Calculated properties

According to r2SCAN ΔSCF on r2SCAN+rVV10 geometries, a surface Y atom (bonded to 6 O, and to O of the adsorbate; 1.5 Å below the adsorbate-free surface's top heavy atom; one of 2 alike) beside reacted HCOOH (split into CHO2 (on Y) and H (on O)) on Y2O3(111) (bixbyite, hydroxylated, bridging OH: 3.1 nm⁻²) (coverage 0.52 per nm²) (remark: its lab check passed, but had no case like this; its calibration, in a metal, may not carry over; other products may be lower; less sure for a transition metal in a compound) has an Y 3d5/2 BE (vs. E_vac of the adsorbate-free surface, one-point calibration to experiment) of 160.45 eV.